PBEsol predicts that MnHgSSe (112̄0) (#156) (6.2 Å thick film) has a largest atomic spin magnetic moment of 3.982 Bohr magnetons. PBE predicts that neutral molybdenum on the tellurium site in WMoS₂Te₂ (#187) (biaxial ε_∥ = -1.6%, (0001) plane in the ordered lattice's basis, cell size 24 atoms) has a largest atomic spin magnetic moment of 0.182 Bohr magnetons. WC gives KCuMnS₂ (100) (#119) (5.8 Å thick film) a largest atomic spin magnetic moment of 3.997 Bohr magnetons. r2SCAN predicts that a neutral native boron interstitial in w-boron nitride (#186) (supercell of 48 atoms) (remark: doubtful) has a largest atomic spin magnetic moment of 0.386 Bohr magnetons. RPBE gives a titanium dopant on an aluminum site in Li₂GaAlO₄ (#20) (x_Ti = 25%) a largest atomic spin magnetic moment of 0.714 Bohr magnetons. LAK predicts that an atomically thin sheet of CdCl2-type cobalt chloride (2L) has a largest atomic spin magnetic moment of 2.667 Bohr magnetons. PBEsol gives a sulfur dopant on a chlorine site (site 3 of 3) in Cs₅RbCl₆ (#164) (1 of 18 replaced) (remark: doubtful) a largest atomic spin magnetic moment of 0.812 Bohr magnetons. PBE gives Mg7Ge7CN13 (R3) a largest atomic spin magnetic moment of 0.456 Bohr magnetons. HSEsol predicts that Sr₂FeO₃Cl (100) (#129) (3.9 Å thick film) (remark: not the ground state; doubtful: differences from other cells or methods may come from unequal k-meshes, smearings or other settings) has a largest atomic spin magnetic moment of 3.731 Bohr magnetons. PBEsol predicts that the (100) surface of O'3-NaNiO2 (C2/m) (5.0 Å film) has a largest atomic spin magnetic moment of 0.618 Bohr magnetons. optB86b-vdW predicts that a carbon dopant on a nitrogen site (site 1 of 2) in beta-silicon nitride (1 of 16 replaced) has a largest atomic spin magnetic moment of 0.355 Bohr magnetons. LDA predicts that Ba₂RuSnO₆ (#225) has a largest atomic spin magnetic moment of 1.026 Bohr magnetons. Experiment gives CrF3 (R-3c) an ordered moment of 3 μB (for Cr, 4.2 K). PBEsol gives CrF₃ (chromium(III) fluoride) (#167) a largest atomic spin magnetic moment of 2.373 Bohr magnetons. HSE06 predicts that BaSrRuSnO₆ (#82) has a largest atomic spin magnetic moment of 1.209 Bohr magnetons. PBEsol gives Fe₃Al₂Si₃ (100) (#2) (8.4 Å thick film) a largest atomic spin magnetic moment of 1.488 Bohr magnetons. PBEsol gives Mn₂ZrTiO₆ (#146) a largest atomic spin magnetic moment of 3.970 Bohr magnetons. r2SCAN gives a neutral vacancy on the phosphorus sublattice in ordered chalcopyrite zinc tin phosphide (supercell of 32 atoms) a largest atomic spin magnetic moment of 0.086 Bohr magnetons. rev-vdW-DF2 predicts that a nitrogen dopant on an oxygen site (3-fold site) in ScHO₂ (#36) (x_N = 6.25%) (remark: doubtful: the cells may differ in a second way, such as a distortion that only some of them made, so their differences needn't come from the stated change) has a largest atomic spin magnetic moment of 0.374 Bohr magnetons. PBE+D2 predicts that a sheet of rhombohedral CrCl3 (R-3) (2 layers) has a largest atomic spin magnetic moment of 2.660 Bohr magnetons. PBE predicts that CsCl-type GdZn (110) (5.1 Å thick film) has a largest atomic spin magnetic moment of 6.937 Bohr magnetons. PBE gives a neutral vacancy on the aluminum sublattice in Li₂GaAlTe₄ (#82) (supercell of 32 atoms) a largest atomic spin magnetic moment of 0.186 Bohr magnetons. HSE06 predicts that vanadium dioxide(R) has a largest atomic spin magnetic moment of 1.025 Bohr magnetons. PBEsol+U gives a neutral native oxygen interstitial in BaSr₂Ti₃O₉ (#123) (supercell of 30 atoms) (remark: doubtful: the cell's symmetry or starting geometry may have kept it from a lower structure) a largest atomic spin magnetic moment of 1.125 Bohr magnetons. PBE+D3(BJ) predicts that a neutral S-on-Sb antisite (3-fold site) in Sb2SSeI2 (Pmn21) (24-atom cell) has a largest atomic spin magnetic moment of 0.224 Bohr magnetons.